DFT results

Sr2Pt3Ga4Sn (P-4m2)
functional: r²SCAN
lattice parameter along the a axis: 4.364 Å
lattice constant c: 10.85 Å